First-principles data

| Compound | Space group | System | Functional | Remark | Result |
|---|---|---|---|---|---|
| TiCo₂Al | P4/mmm | -3% axial strain in the [001] direction | EAM (force field) | doubtful: it relaxed to a cell whose proportions differ from the given one's by over 8% | energy relative to the unstrained cell 2.284 meV/atom; uniaxial stress, positive in tension -1.954 GPa |
| 1T-hafnium diselenide | P3̄m1 | -1.6% axial strain in the [112̄0] direction | PBE+D3(BJ) | - | energy relative to the unstrained cell 2.330 meV/atom; uniaxial stress, positive in tension -1.908 GPa |
| In₅GaAs₆ | Cm | [001]–[010] shear strain: +4.5% | PET-MAD-S 1.6 (machine-learned potential) | - | energy relative to the unstrained cell 4.946 meV/atom; shear stress 1.337 GPa |
| zinc-blende ZnO | - | -0.8% axial strain in the [111] direction | rigid-ion Morse (force field) | - | energy relative to the unstrained cell 0.412 meV/atom; uniaxial stress, positive in tension -1.420 GPa |
| AlB₂N₂P | Cm | -0.5% (001) biaxial strain | PBE+D3(BJ) | - | energy relative to the unstrained cell 0.452 meV/atom; mean in-plane stress, positive in tension -1.127 GPa |
| AgNi | P4/mmm | -2.4% axial strain in the [001] direction | EAM (force field) | - | energy relative to the unstrained cell 1.147 meV/atom; uniaxial stress, positive in tension -0.984 GPa |
| TaCuAl₂ | I4/mmm | [100]–[001] shear strain: +1.12% | PET-OMat-S (machine-learned potential) | - | energy relative to the unstrained cell 0.298 meV/atom; shear stress 0.562 GPa |
| Pd6GeSi2 | P-6 | +2% uniaxial strain along [0001], other dimensions held | PBE | - | energy relative to the unstrained cell 3.096 meV/atom; uniaxial stress, positive in tension 3.358 GPa |